With ωB97M-V/SMD//B3LYP-D4, we obtain for the initial intermediate in the rupture of the Si-N bond of Si(NHSiH₃)₂F-NHSiH₃, a molecular model of silicon nitride, by the H₂PO₄⁻ anion in water (3 further explicit waters, etchant at 1 mol/L, associative path; at this point: adduct) a WBI of the Si–N bond to the leaving group of 0.71, an IAO-derived charge of the silicon center of 1.77 e, a leaving-nitrogen IAO charge of -1.16 e and a Wiberg bond order of the new Si–O bond of 0.44.